Simulation summary

In₄GaAlAs₆ (Cm), (001)-plane biaxial strain: +1.6% by PET-MAD-S 1.6+D3(BJ) (machine-learned potential) → E(ε) − E(0) 4.993 meV/atom, direction-averaged in-plane stress σ_ip (positive for tension) 1.881 GPa
Rb2CoF6 (Fm-3m), -2.4% uniaxial strain along [001] by PBEsol (remark: doubtful) → E(ε) − E(0) 0.552 meV/atom, tension-positive uniaxial stress -0.479 GPa
OsRuRh₈ (P2/m), (100) biaxial strain, ε_∥ = -3%, ε_⊥ = 0 by PET-OMAD-S (machine-learned potential) → E(ε) − E(0) 61.72 meV/atom, direction-averaged in-plane stress σ_ip (positive for tension) -27.21 GPa
MnFe (Cmmm), (010)-plane biaxial strain: -1.2% by MEAM (force field) → E(ε) − E(0) 1.498 meV/atom, direction-averaged in-plane stress σ_ip (positive for tension) -1.713 GPa
NbRh₅ (Cmmm), (010)-plane biaxial strain: -2.4% by MACE-MPA-0 (machine-learned potential) → E(ε) − E(0) 21.83 meV/atom, direction-averaged in-plane stress σ_ip (positive for tension) -10.32 GPa
ordered Sc₃Sn₀.₅Ge₀.₅S₂ (C2/m), -2% uniaxial strain parallel to [010] by SevenNet-0 (machine-learned potential) → E(ε) − E(0) 1.260 meV/atom, tension-positive uniaxial stress -1.078 GPa
MoPt₄ (I4/m), (001)-plane biaxial strain: -1.2% by MEAM (force field) → E(ε) − E(0) 4.011 meV/atom, direction-averaged in-plane stress σ_ip (positive for tension) -3.720 GPa
MnTiF₆ (P1̄), (010)-plane biaxial strain: -2% by PET-OMat-S (machine-learned potential) → E(ε) − E(0) 1.759 meV/atom, direction-averaged in-plane stress σ_ip (positive for tension) -0.939 GPa
AgCu₄CoSn₂ (Pmm2), (010)-plane biaxial strain: +2% by SevenNet-l3i5 (machine-learned potential) → E(ε) − E(0) 4.646 meV/atom, direction-averaged in-plane stress σ_ip (positive for tension) 2.498 GPa
Si2C3 (Imma), +1.6% biaxial strain in the (010) plane by r²SCAN+D3(BJ) → E(ε) − E(0) 10.75 meV/atom, direction-averaged in-plane stress σ_ip (positive for tension) 9.634 GPa
Ga₂Al₂NP₃ (P3m1), -1.5% uniaxial strain parallel to [0001] by PBEsol → E(ε) − E(0) 2.389 meV/atom, tension-positive uniaxial stress -2.821 GPa
ZrFeCo₄ (F4̄3m), (001)-plane biaxial strain: -3.6% by EAM (force field) → E(ε) − E(0) 26.32 meV/atom, direction-averaged in-plane stress σ_ip (positive for tension) -9.868 GPa
Hg₃SeTe₂ (I4̄m2), [100], [001] shear strain component = +1.2% by PBEsol → E(ε) − E(0) 0.289 meV/atom, shear stress σ_s 0.235 GPa
LaAuO₂ (Pnnm), (010)-plane biaxial strain: +1% by r2SCAN → E(ε) − E(0) 1.511 meV/atom, direction-averaged in-plane stress σ_ip (positive for tension) 1.595 GPa
wurtzite InAs (P6₃mc), +3% uniaxial strain parallel to [0001] by GFN1-xTB (tight binding) → E(ε) − E(0) 5.234 meV/atom, tension-positive uniaxial stress 2.024 GPa
TbTe (Fm3̄m), (110)-plane biaxial strain: +1% by MACE-MPA-0 (machine-learned potential) → E(ε) − E(0) 1.603 meV/atom, direction-averaged in-plane stress σ_ip (positive for tension) 0.858 GPa